{"compound": "Si2N2O", "system": "recoiling O atom, sinoite structure, axes c < b < a, bonded to 2 Si, 200-atom cell at 0 K, kicked along [-0.25 0.08 -1], 75° from pointing at a bonded neighbour, on a line that passes 0.5 Å from the Si atom 4.8 Å ahead, one trajectory after a recoil of 10.9 eV", "method": "r2SCAN molecular dynamics", "final number of nitrogen vacancies (V_N)": 0.00, "final number of oxygen vacancies (V_O)": 1, "final number of silicon vacancies (V_Si)": 0.00, "total number of atoms left in interstitial, off-lattice or antisite positions": 1, "number of atoms relocated to another lattice site of their own species": 0.00, "final displacement of the primary knock-on atom [angstrom]": 2.2}
{"compound": "Si3N4", "system": "recoiling Si atom, β-Si3N4 structure, bonded to 4 N, 182-atom cell at 0 K, kicked along [-0.11 -0.13 0.24 1], 23° from pointing at a bonded neighbour, on a line that passes 0.7 Å from the N atom 1.6 Å ahead, one trajectory after a recoil of 56.3 eV", "method": "r2SCAN molecular dynamics", "final number of nitrogen vacancies (V_N)": 1, "final number of silicon vacancies (V_Si)": 0.00, "total number of atoms left in interstitial, off-lattice or antisite positions": 2, "number of atoms relocated to another lattice site of their own species": 0.00, "final displacement of the primary knock-on atom [angstrom]": 0.0}